With MACE-MPA-0 (machine-learned potential), we obtain for Na4Mg2SeS3 in Fmm2 a ΔEf of -1.12 eV atom⁻¹.
Calculations on the (11-20) surface plane of CuPt-type In0.5Al0.5P (film thickness 4.0 Å) with LDA yield a calculated minimum direct energy gap of 2.047 eV. When In0.5Al0.5P (alloy, F-43m) is measured, the smallest direct gap is 2.61 eV (film, 6e+17 carriers per cm³, p-type cladding layer in laser structure, photoreflectance).
With PBE, we obtain for HfTaC2 in R-3m a lattice constant a of 3.217 angstrom and a unit-cell edge length c of 15.83 angstrom.
With HSE06, we obtain for a neutral S interstitial in Al2SeS in P-6m2 (72-atom cell) a calculated largest eigenvalue gap in the neighborhood of the Fermi level of 1.927 eV and a calculated energy separation between the highest filled and lowest empty states of 1.927 eV.
With Stillinger-Weber (force field), we obtain for a nanosheet of tungsten disulfide (WS2) a highest Γ-point phonon frequency of the simulation cell of 486.1 1/cm.
Calculations on Ge2 O6 Ti1 in C2 with HSE06 yield a calculated minimum direct energy gap of 6.088 eV.
Calculations on Ge2Sn5Si in R3m with RPBE yield an average DOS within approximately ±0.4 eV of the Fermi level of 0.079 states/eV per atom.
Calculations on ordered InSb0.5As0.5 in P-4m2 with CHGNet 0.3.0 (machine-learned potential) yield a highest Γ-point phonon frequency of the simulation cell of 135.8 1/cm and an alloy formation enthalpy from the F-43m parent compounds InAs and InSb of 2.123 meV/atom.